Crystal; Space group; System; Method; Root-mean-square displacement of Pd along one axis at 0 K by r2SCAN [Å]; Root-mean-square displacement of Pd along one axis at 298 K by r2SCAN [Å]
Ti₃PdC₂; P6₃/mmc, hexagonal; element: Pd, at: M; r2SCAN, harmonic; 0.0408; 0.091